Crystal  Symmetry  Method  Density of states within about 0.2 eV of the Fermi level [states/eV per atom]
orthorhombic Sc2Ir2Zn  Immm  DFT (LDA)  0.532
Au4Sn  I4/m  r²SCAN+SOC  0.279